compound & symmetry & case & method & remark & isotropic hyperfine coupling constant a_iso for ¹¹⁵In [MHz] & anisotropic ¹¹⁵In hyperfine interaction constant b (A∥ = a + 2b) [MHz] \\
\hline
monoclinic ZnGaInO₄ & P2/m, no. 10 & S on the O site, Ga and Zn ordered in rows, charge +1, spin 1/2, on the O site with 2 Ga and 2 Zn at a mean 2.03 Å, about Cs symmetry, nucleus: In with 6 O at 2.12 to 2.26 Å, 3.38 Å from the atom with the most spin & HSE06 & this charge is never the stable one; the isotropic part lacks core polarization & -24.6 & -0.58 \\
c-In₂O₃ & - & vacant In site, charge +1, spin 1, on the In site with 6 O at a mean 2.19 Å, about C1 symmetry, nucleus: In with 6 O at 2.13 to 2.20 Å, 2.17 Å from the atom with the most spin & r²SCAN on HSE06 geometries & a lower, rearranged state exists; the state is in doubt; the isotropic part lacks core polarization & -68.2 & 0.51 \\